First-principles data

PBEsol predicts that Al2O3: α-Al2O3 with 2 N added and 1 O removed, in charge state −2, structure 861e49 has an energy from the start of -1.77 eV.

r2SCAN+rVV10 predicts that the (11-20) wurtzite ZnO surface (space group P63mc, hexagonal) has a surface energy of 1.36 J/m2.

r2SCAN+rVV10 gives ZnMgBaI6 (space group Pc, monoclinic) a formation energy of -1.26 eV/atom.

r2SCAN+rVV10 predicts that ThY2Te3 (space group Immm, orthorhombic) has a calculated band gap of 0.00 eV.

PBE+U predicts that Ag(100)|MgO|NiO|NiO at +1% strain has a work function of 3.53 eV, an ordering energy of 60.6 meV, a film's stress of 0.773 N/m and a work of separation of 0.380 J/m².

PBEsol predicts that Ni2TbB6 (space group Cmmm, orthorhombic) (remark: 4f moments left out) has a magnetic moment of 0.00 μB/atom.

HSE06 predicts that PtRb2H6 (space group Fm-3m, cubic) has a calculated least direct gap of 5.08 eV.

PBE surface energies in the Wulff construction predicts that the compound ScAg (B2) with silver richness equal to 0.1 has a share of {100} facets of 10.6 %.

ΔSCF with r2SCAN (spin-purified singlet) predicts that hexagonal boron nitride strained by (+0.8%, +1.8%) with C replacing the B atoms at (-1,-1), (0,0), (1,0), (1,1) and the N atoms at (-1,-1), (0,0), (1,0) and with Be replacing the B atom at (0,-1) has a zero-phonon line of 2.631 eV.

r2SCAN+rVV10 predicts that the (0001) surface of TlScSe2 (space group P63/mmc) (another cut) (remark: may be polar) has a surface energy of 0.83 J/m2.

PBEsol gives Tb2Rh3Sn5 (space group Ibam) (remark: 4f levels left out) a calculated band gap of 0.00 eV.

r2SCAN+rVV10 gives BaAu2I4 (space group I41/a) a volume of 37.7 Å³/atom.

r2SCAN predicts that Ba2OBr2 (space group Ibam, orthorhombic) has a magnetic moment of 0.00 μB/atom.

r2SCAN predicts that the (21-31) Mo6CaS8 surface (space group R-3, rhombohedral) (remark: perhaps lowered by a distortion) has a surface energy of 0.61 J/m2.

r2SCAN gives BeEu2SiF2 (space group R3m, rhombohedral) a formation energy of -2.21 eV/atom.

r2SCAN+rVV10 gives ZrPSe (space group P4/nmm, tetragonal) a shear modulus of 36 GPa and a Young's modulus of 89 GPa.

the study of a defect (r2SCAN, against HSE06's band edges) predicts that H_i in ThCaTe3 (space group C2/m, monoclinic) has a defect's formation energy in mid-gap, under the growth that favours it of 1.49 eV and a formation energy of interstitial H⁺ at the valence-band top, from H2 gas of 0.64 eV.

r2SCAN+rVV10 gives rhombohedral YOCl a hole self-trapping energy of 0.44 eV and a depth of the self-trapped hole's level of 1.70 eV.

r2SCAN+rVV10 gives AlSbO4 (space group R32, rhombohedral) a volume of 19.8 Å³/atom.

learned potential, on a structure that it relaxed and DFT didn't gives the (010) ZnCuAgCl4 surface (space group Pc, monoclinic) an adsorption energy of CO by a learned potential, on a structure that it relaxed and DFT didn't of -0.70 eV.

PET-MAD, by classical dynamics predicts that Ga2CuPS6 (space group Cc, monoclinic) (element: Cu, temperature: 600, vacancies: 0) (remark: an upper limit) has a log10 of Cu's tracer diffusion coefficient (or its upper limit) at 600 K in the perfect crystal, in dynamics under a universal potential of -6.25 cm²/s and a log10 of Cu's ionic conductivity (or its upper limit) at 600 K in the perfect crystal, in dynamics under a universal potential of -2.09 S/cm.

r2SCAN gives the (11-21) Hg3Te2 surface (space group P-3m1, trigonal) (remark: perhaps lowered by a distortion) a surface energy of 0.12 J/m2.

r2SCAN+rVV10 predicts that Ba5Te2O11 (space group C2/m, monoclinic) has a magnetic moment of 0.00 μB/atom.

r2SCAN predicts that the (10-17) ordered Nd2Hf0.5Ti1.5O7 surface (space group R-3m, rhombohedral) (another cut) has a surface energy of 1.21 J/m2.

r2SCAN predicts that CaAl2O7B2 (space group R-3c, rhombohedral) has a calculated least direct gap of 5.46 eV.

PBE gives the (110) Rh4Nb surface (space group I4/m, tetragonal) a surface energy of 2.41 J/m2.

PBE gives ThGe (space group Fm-3m, cubic) a calculated band gap of 0.00 eV.

r2SCAN gives NpSn2Ge (space group P4/mmm) a formation energy of -0.32 eV/atom.

r2SCAN+rVV10 gives the (001) La3SbAs2 surface (space group P4/nmm, tetragonal) a work function of 4.19 eV.

r2SCAN gives the (310) GaMg surface (space group I41/a, tetragonal) a surface energy of 0.71 J/m2.

r2SCAN gives Th2CN (space group R-3m, rhombohedral) a formation energy of -1.10 eV/atom.

r2SCAN+rVV10 gives beta-GaS a formation energy of -0.77 eV/atom. Experimentally, it has a formation enthalpy of -194.1 kJ/mol, or -1.006 eV/atom (298 K).